[AM05] Au2GaAsSe4 (space group I-4): formation energy = -0.06 eV/atom
[BLYP+SOC] Pt2PdNi3 (space group P2/m): net magnetic moment = 0.43 μB/atom
[PBEsol] TaInF₆ (space group R3̄) (remark: doubtful): volume = 22.3 Å³/atom
[r2SCAN+D3(BJ)-ATM+SOC] Sn₃Au₄La (space group P4/mmm) (remark: doubtful: it includes the strain energy of another functional's geometry): formation energy = -0.40 eV/atom
[MN15-L] Pb₂Mg₂P₃As (space group C2): mean electron effective mass = 0.12 m_e
[rev-vdW-DF2] CS₂ (space group Pa3̄): hole mass (harmonic mean over directions) = 1.607 m_e, shear modulus (Hill average) = 3.06 GPa, Young's modulus (Hill average) = 7.96 GPa, elastic constant C11 = 9.41 GPa, elastic constant C12 = 5.24 GPa
[EAM (force field)] ZrTa3 (space group Fm-3m): bulk modulus = 171 GPa
[rigid-ion Morse (force field)] ilmenite-type ZnSnO3 (space group R-3), -1% uniaxial strain along [0001]: volume = 11.2 Å³/atom